Calculated properties

Crystal	Symmetry	System	Functional	Remark	Result
tetragonal Rb2MgCl2Br2 (001)	I4/mmm, no. 139	8.4-Å-thick slab	HSE06	-	IP 6.87 eV
Sc2TiAs3	I4/mmm	-	GGA-PBEsol	without LO-TO splitting	maximum zone-center phonon frequency (no LO-TO splitting) 285 cm-1
tetragonal Ba2Bi (100)	I4/mmm, no. 139	5.2-Å-thick slab	WC	-	IP 0.00 eV
orthorhombic Ir3Rh5	Pmm2, no. 25	neutral V_Ir center (site 1 of 2), 32-atom supercell	r2SCAN+D3(BJ)+SOC	-	DOS near E_F (about ±0.4 eV) 1.164 states/eV per atom
tetragonal Ag4Zn3	I4/mmm, no. 139	-	r²SCAN	doubtful: it relaxed to a cell whose proportions differ from the given one's by over 8%	lowest zone-center optical phonon frequency (negative if imaginary) 55.25 cm-1
rhombohedral CdCN2 (cadmium carbodiimide)	R-3m, no. 166	-	PBEsol+U	-	calculated max. energy gap near E_F 2.282 eV; calculated ε(lowest unoccupied) − ε(highest occupied) 2.282 eV
KCr3O8	P-1	neutral O interstitial, 36-atom cell	GGA-PBEsol	doubtful: it relaxed to a cell whose proportions differ from the given one's by over 8%	calculated max. energy gap near E_F 0.320 eV; calculated ε(lowest unoccupied) − ε(highest occupied) 0.320 eV
monoclinic Pt3S2Se2Te2	Cm, no. 8	neutral V_Se center (site 2 of 2), 36-atom cell, μ_i = μ_i(pure element)	r2SCAN+D3(BJ)	-	formation enthalpy 1.93 eV
hexagonal Ti4C2PSe (11-20)	P-6m2, no. 187	6.4-Å-thick slab	r²SCAN	-	calculated energy band gap 0.00 eV
tetragonal PtPd3	I4/mmm, no. 139	-	mBEEF	-	DOS near E_F (about ±0.2 eV) 1.900 states/eV per atom; average Fermi velocity 2.679 10⁵ m/s
cubic Hf3AuN	Pm-3m, no. 221	neutral Au_Hf center, 40-atom supercell	LDA	-	DOS near E_F (about ±0.4 eV) 0.561 states/eV per atom
tetragonal La5InTe4	I4/m, no. 87	neutral In_i center, 30-atom cell, μ_i = μ_i(pure element)	optB88-vdW	-	formation enthalpy 2.79 eV
Pt3NiO8	R-3m	-	GGA-PBEsol	doubtful	conduction-band effective mass 2.24 mₑ
cubic Li2RhGa	F-43m, no. 216	-	WC	-	calculated energy band gap 0.00 eV
Ga2Al2N3P	Cmm2	-	r²SCAN	-	calculated energy band gap 0.45 eV
rhombohedral Sc2AuAl3	R-3m, no. 166	neutral Al_Sc center, 24-atom supercell	r²SCAN	-	average outward breathing displacement of the defect's nearest neighbours -0.003 Å; largest displacement of a host atom 0.102 Å